[PBEsol on r2SCAN+rVV10 geometries] anatase TiO2, (101) film at +3% biaxial strain, space group C2/m, the ideal anatase cell's axes (remark: not checked against measurements): site-averaged aa component of the Ti Born effective charge tensor = 6.79 e, mean Ti BEC along b = 6.13 e, Born effective charge along c averaged over all Ti ions = 5.67 e, site-averaged aa component of the O Born effective charge tensor = -3.40 e, mean O BEC along b = -3.07 e, Born effective charge along c averaged over all O ions = -2.84 e
[RPBE on r2SCAN geometries] Ti5Si3 in P63/mcm, No. 193, Zn solute, rich limits from the elemental reference phases or the onset of spontaneous vacancy formation, neglecting secondary compound phases (remark: the same calculation in r2SCAN missed its lab check): equilibrium activation energy for diffusion by the Ti vacancy mechanism, relative to its most stable site (Ti-rich limit) = 6.70 eV, Si-rich equilibrium activation enthalpy of diffusion via V_Ti, with its most stable site as the zero of energy = 3.56 eV
[r2SCAN on PBEsol geometries] HfN in Fm-3m, No. 225, randomly distributed N vacancies, concentration 24% on the nitrogen sublattice, 12.0 per 100 sites overall: approximate Hf share of the projected DOS at the Fermi level = 88 %, approximate N share of the projected DOS at the Fermi level = 12 %
[transition-state theory on ωB97M-V//r2SCAN+rVV10] a-Si3N4 with an areal density of 4.3 per nm² for NH2 and 4.3 per nm² for NH, reaction N-H* + Hf(NMe2)4 → N-Hf(NMe2)3* + HNMe2 (Hf(NMe2)4 = tetrakis(dimethylamido)hafnium) at a full inhibitor layer of acetic acid (bound by AcOH + NH2* → C2H3O2* + NH3; 4.3 per nm²), 1.16 nm² periodic slab, gas held at 10 Pa (remark: not checked against measurements; its edge-sharing tetrahedra may be unusually reactive; one patch of a glass that a learned potential made; the slab has a lower form; with estimated vibrations): log10(r_net / s⁻¹) per site at 150 °C, competing reactions neglected = -11.2, log10(r_net / s⁻¹) per site at 250 °C, competing reactions neglected = -10.2, log10(r_net / s⁻¹) per site at 350 °C, competing reactions neglected = -9.6
[r2SCAN+rVV10] α-cristobalite SiO2 (101) with a trimethylsiloxy grafting density of 2.4 nm⁻² and a surface OH density of 2.4 nm⁻², C atom (in C4H12N2Sn, which has no bond to the surface; bonded to 3 H and N; one of 4 alike) of reacted Sn(NMe2)4 (split into C4H12N2Sn (with no bond to the surface), C2H6N (on Si) and C3H9N (with CH3 from the slab, with no bond to the surface)), areal coverage of 0.61 per square nanometer (remark: one of several forms of this termination; other products may be lower): smallest bond length d(C–H) = 1.09 Å, maximum C–H bond length = 1.11 Å, r(C-N) = 1.44 Å, vertical distance above the highest heavy atom of the adsorbate-free surface = 2.2 Å
[DD-r2SCAN] wurtzite GaN in P63mc, B on Ga's site next to a vacancy of Ga, net spin 2 μB at charge -1 and 1 μB at charge -2 (remark: such values missed their lab check): photon energy of vertical emission on electron capture at charge -1, if radiative = 0.90 eV, vertical optical transition energy for electron ionization at q = -2 = 2.15 eV, vertical emission energy for radiative capture of a hole by the defect in charge state -2 = 1.54 eV, E_opt (vertical), hole photoionization to the valence band from charge -1 = 2.79 eV
[rev-vdW-DF2//r2SCAN+rVV10] clean InN(0001) surface with indium adatoms in a (2×2) arrangement, neutral C atom on N's site, 1.30 nm² surface cell (remark: r2SCAN+rVV10 missed its lab check; its electronic state is in doubt; the polar slab has an unscreened field): subsurface segregation energy from layer 6 to layer 2, negative if favored = -0.65 eV, segregation energy from the sixth to the fourth atomic layer, negative if favourable = -0.20 eV
[optB88-vdW//rev-vdW-DF2] elementary step *CH3CHCH3 → *CH3CCH3 + *H on the Si/Ti-terminated (131) facet of TiSi2 (C54 structure, a < b < c) (remark: the same calculation in rev-vdW-DF2 missed its lab check): activation energy from the adsorbed reactant = 0.78 eV
[rev-vdW-DF2] the reaction 1/2 Ni2Si(s) + SiH2Cl2(g) → NiSi(s) + 1/2 SiCl4(g) + H2(g) (remark: not checked against measurements): electronic contribution to the reaction energy = -0.29 eV, thermodynamic driving force as ΔG of reaction at 200 °C, each gas at 1 bar = -0.46 eV, thermodynamic driving force as ΔG of reaction at 300 °C, each gas at 1 bar = -0.48 eV, thermodynamic driving force as ΔG of reaction at 400 °C, each gas at 1 bar = -0.51 eV
[DD-r2SCAN] hexagonal La2O3 in P-3m1, vacancy of O, on the O site with 6 La neighbours at a mean 2.73 Å, net spin 0 μB at charge +2 and 1 μB at charge +1, in a metastable form at charge +2 (remark: such values missed their lab check): photon energy of vertical emission on electron capture at charge +2, if radiative = 1.50 eV, vertical optical transition energy for electron ionization at q = +1 = 3.44 eV
[PBEsol ΔSCF on r2SCAN+rVV10 geometries] pristine NiSi(010) in the Pnma setting with b as the smallest lattice parameter, surface Ni atom (bonded to 4 Si, and to S of the adsorbate; 0.1 Å above the adsorbate-free surface's top heavy atom) beside reacted SOCl2 (split into OS (on Ni and Si) and 2 × Cl (on Si)), areal coverage of 0.89 per square nanometer (remark: its lab check passed, but had no case like this; the thin slab distorts; the surface is metastable, as it has a lower form; its calibration, in a metal, may not carry over; other products may be lower): E_B(Ni 2p3/2) (E_F = 0, calibrated to one experimental line) = 852.96 eV
[harmonic transition-state theory on rev-vdW-DF2] reaction Rh(acac)(CO)2* → Rh(CH3C(O)CHC(CH2)O)(CO)2* + H* on Rh(111), acac: acetylacetonate (remark: this method missed its lab check on barriers): base-10 logarithm of the forward reaction rate constant in s⁻¹ at 200 °C = 10.5, base-10 logarithm of the forward reaction rate constant in s⁻¹ at 300 °C = 10.9, base-10 logarithm of the forward reaction rate constant in s⁻¹ at 400 °C = 11.2, log10 of the site-normalized backward rate constant in s⁻¹ at unit coverages, 300 °C = 6.5, log10 of the reaction probability per incident gas molecule at 300 °C = 0.0
[r2SCAN-D4//ωB97X-D3(BJ)] SiHCl + I⁻ channel of DEA to gaseous SiHClI (remark: not checked against measurements): thermochemical threshold at 0 K = -0.75 eV
[harmonic transition-state theory on rev-vdW-DF2] Rh(C2H5)_ads → Rh_ads + C2H5_ads step on the Al/Rh-terminated RhAl(110) surface (remark: this method missed its lab check on barriers): base-10 logarithm of the forward reaction rate constant in s⁻¹ at 200 °C = 4.3, base-10 logarithm of the forward reaction rate constant in s⁻¹ at 300 °C = 5.8, base-10 logarithm of the forward reaction rate constant in s⁻¹ at 400 °C = 6.9, log10 of the site-normalized backward rate constant in s⁻¹ at unit coverages, 300 °C = 9.7
[ωB97X-D3(BJ)] gas-phase reaction WCl5 + cyclo[OSiH2OSiH2OSiH2] → W(OSiH2OSiH2OSiH2Cl)Cl4, second reactant: a molecular model of a siloxane ring of three Si; surface modeled: silica: length of the first reactant's tungsten–chlorine bond undergoing reaction = 2.30 Å, Mayer bond index for the W-Cl bond that reacts in the first reactant = 1.10, q_Hirshfeld(W) in the first reactant = 0.51 e, R_Si–O (reacting bond in reactant 2) = 1.64 Å, MBO(Si–O) for the reacting bond in the second reactant = 1.11, partial atomic charge (Hirshfeld) on the reacting silicon of the second reactant = 0.51 e
[r2SCAN+rVV10] slab model of the tetragonal ZrO2 (110) surface (P42/nmc, free-standing, 2 cation layers), hkl in the 3.6 × 3.6 × 5.2 Å cell setting, 2 H2O/26 Å² adsorbed on each face (remark: this method missed its lab check): surface energy per unit area (mean of both faces, relative to the crystal and free H2O at 0 K) = -0.2 J/m^2
[r2SCAN with semicore states] amorphous Ga-Zn oxide (Ga:Zn = 5:1), O atom (bonded to 3 Ga at 1.84 to 1.93 Å) (the lower in coupling of 2 such), defect-free, quenched sample 2 (remark: such values missed their lab check; a learned potential made the glass): ¹⁷O C_Q = 5.04 MHz
[rev-vdW-DF2 with HSE06 band edges] C in Fd-3m, Ge on C's site, with the pure elements as reservoirs (remark: not converged with the cell's size; not checked against measurements): formation energy with the Fermi level at midgap = 6.99 eV, most stable charge state with the Fermi level at midgap = 0.00 e
[ωB97M-V/SMD//B3LYP-D4 with no outer waters] [Ba(H2O)9]²⁺ + NH3 ⇌ [Ba(NH3)(H2O)8]²⁺ + H2O in water (remark: this method missed its lab check; the method's mean absolute error on like measurements is 8.1 log units): common logarithm of the equilibrium binding constant at 25 °C = -1.2, standard Gibbs free energy of reaction at 25 °C = 6.9 kJ mol⁻¹
[DFT-LDA] polar orthorhombic (Pca21) Hf0.75Zr0.25O2 with Ga on 6.25% of the cation sites and compensating vacancies on 1.56% of the O sites, stress-free, one quasi-random Hf23Zr7Ga2O63 cell, single domain, axis 1 the long one and 3 along the polarization as counted from fluorite (remark: not checked against measurements): stiffness coefficient C11 = 375 GPa, stiffness coefficient C22 = 399 GPa, stiffness coefficient C33 = 402 GPa, stiffness coefficient C23 = 139 GPa, stiffness coefficient C13 = 123 GPa, stiffness coefficient C12 = 153 GPa
[r2SCAN with HSE06 band edges] tetragonal BaTiO3 in P4mm, No. 99, C interstitial defect (C_i) (remark: the perfect host is probably unstable at 0 K; a charge may not be stable; a lower state may be missing; the host's gap is unsure; the carriers probably lie mostly on the host's atoms): (-2/-1) charge transition level above the VBM = 3.23 eV, (-2/-1) charge transition level below the CBM = 0.08 eV
[HSE06 on r2SCAN geometries] amorphous In-Ga oxide (In:Ga = 1:2), O atom (bonded to 2 In and 1 Ga at 1.85 to 2.14 Å), defect-free, quenched sample 1 (remark: such values missed their lab check; a learned potential made the glass): ¹⁷O C_Q = 4.42 MHz
[PBEsol on r2SCAN geometries] H-terminated Si(100)-(2×1) (initially one H per dimer atom) with 3.4 H atoms per nm² replaced by F, recoil ejection of SiF from the surface, 1.18 nm² cell, 0 K, initial velocity along the outward normal given to the whole SiF unit, which is anchored by 3 Si-Si bonds and whose Si sits 1.51 Å below the top atom (remark: the same calculation in r2SCAN missed its lab check on differences between elements' cohesive energies): single-point removal energy of neutral SiF with no geometry optimization = 6.39 eV
[PBEsol at r2SCAN's lattice] monoclinic HfO2 in P21/c, No. 14, H interstitial defect next to Al incorporated on the Hf sublattice (H_i–Al_Hf), C1 geometry, q = 0: H-O bond distance at the defect site = 0.990 Å, H···A distance (A = nearest acceptor faced by the defect H, here O) = 1.963 Å, average distance between the defect Al atom and 3 neighboring O atoms = 1.908 Å
[rev-vdW-DF2//r2SCAN+rVV10] clean (110) facet of W, reaction HfCp2Cl2 → Hf(C5H5)2Cl* + Cl* (HfCp2Cl2 = dichlorobis(cyclopentadienyl)hafnium) at a full inhibitor layer of acetic acid (bound by AcOH → C2H3O2* + ½ H2; 7.4 per nm²), less one molecule per cell,, 1.48 nm² supercell (remark: not checked against measurements; from a constrained structure, not a true saddle; the inhibitors move aside, over an unknown barrier): E_TS − E(separated reactants) = 1.65 eV
[RPBE on rescaled rev-vdW-DF2 geometries] Mg substituting for one Mo atom 2.3 Å beneath the stepped Mo(321) surface (remark: the same calculation in rev-vdW-DF2 missed its lab check on pure metals): substitutional formation energy E_form (Mg supplied by solid magnesium, Mo removed to solid molybdenum) = 0.90 eV, energy change on moving the impurity to this site from an equivalent site 4.0 Å below the surface = 0.10 eV
[r2SCAN+rVV10] Mg and Ti co-doped wurtzite AlN (8.33% and 8.33% of cation sites, respectively), film orientation (0001), biaxial strain 0%, one Al40Mg4Ti4N48 SQS, switching path: uniform, via layered hexagonal (remark: this method missed its lab check; real films switch at far lower fields): intrinsic coercive field from the maximum slope of the switching path, forward = 30.4 MV/cm, intrinsic coercive field from the maximum slope of the switching path, backward = 29.1 MV/cm
[r2SCAN+rVV10 with PBEsol's Born charges and ε∞] anatase TiO2 supercell of 16 formula units with 2 Ti replaced by Er and 1 O vacancy, most stable of the configurations tested, unstressed P1 structure, axes as in ideal anatase with a ≤ b, single-domain constant-strain values at 0 K (remark: this method missed its lab check; the anatase cell is probably only metastable; functionals disagree on whether it's polar; seems to include a switch that may be irreversible; the cell is polar, so this may be a frozen ferroelectric's response): b-axis relative permittivity between −1 and +1 MV/cm = 72.1, field-induced polarization at 1 MV/cm along the b axis, for the stiffer field polarity = 4.33 μC/cm², W_st (1 MV/cm, E ∥ b, stiffer sense) = 2.09 J/cm³, induced polarization ΔP at E = 1 MV/cm in the more polarizable sense of b = 8.26 μC/cm², energy storage density at 1 MV/cm along b, in the softer direction = 2.22 J/cm³
[r2SCAN+rVV10] phosphorus-doped 2H-MoTe2 (P63/mmc) at a doping concentration of 1.6×10²¹ cm⁻³ (6.25% of Te sites), bulk layered crystal, periodic array of neutral dopants, at the undoped r2SCAN+rVV10 lattice, site symmetry 3m (remark: not checked against measurements): average first-shell distance around phosphorus = 2.388 Å, P offset from the regular lattice position = 0.35 Å, mean NN distance d_NN of the replaced atom (undoped host) = 2.722 Å
[r2SCAN+rVV10] clean (0001) facet of Ru, reaction RuCp2 → C10H9Ru* + H* (by C-H scission; RuCp2 = bis(cyclopentadienyl)ruthenium) at a full inhibitor layer of butanethiol (bound by BuSH → C4H9S* + ½ H2; 5.7 per nm²), 1.57 nm² supercell (remark: not checked against measurements; from a constrained structure, not a true saddle): E_TS − E(separated reactants) = 5.65 eV, activation barrier relative to the adsorbed state = 6.17 eV, inhibitor-induced shift in transition-state energy (inhibited minus uninhibited surface, each at its best site) = 7.73 eV
[DFT (PBEsol)] interstitial H in a stack of amorphous Ta2O5 between TiN(001) electrodes with 5.2 more O per nm², 2.4 Å from the electrode's outer plane at interface 1, 8.6×10¹³ per cm² (remark: one site in one model): change in the electrode's Bader electron count caused by the defect = 0.29, charge state of the H atom by Bader charge partitioning = 0.60 e
[DD-RSH-CAM] GaAl7N8 in Cm, No. 8, Sb incorporated on the Ga sublattice (Sb_Ga), ordered alloy (remark: a further charge may be stable): q_max (stable charge states) = 2 e, lowest value of q among the stable charge states = -2 e